Calculated properties

WSe3 (P6/mmm) | PBE | theoretical density: 5.322 g cm⁻³ | avg. NN distance r$_{NN}$: 2.478 Å | lattice constant a: 9.611 Å | unit cell dimension c: 4.924 Å | average distance from the Se site to its 2 nearest neighbors: 2.484 Å
Li$_7$BiO$_6$ (R3) | PBEsol | theoretical density: 4.271 g cm⁻³ | avg. NN distance r$_{NN}$: 1.929 Å | lattice constant a: 5.624 Å | unit cell dimension c: 15.05 Å | average distance from the Bi site to its 6 nearest neighbors: 2.124 Å
CABB double perovskite, biaxially strained by -0.8% in the (001) plane | PBEsol | theoretical density: 5.089 g cm⁻³ | avg. NN distance r$_{NN}$: 2.984 Å | shortest Cs nearest-neighbour distance: 3.924 Å | distance from cesium to the furthest atom in its first coordination sphere: 3.952 Å | out-of-plane strain ε$_⊥$ for the (001) orientation: 0.601 %
MgZnO$_2$ (P3m1) | PBEsol | theoretical density: 4.269 g cm⁻³ | avg. NN distance r$_{NN}$: 1.972 Å | lattice constant a: 3.263 Å | unit cell dimension c: 15.40 Å | average distance from the Mg site to its 4 nearest neighbors: 1.972 Å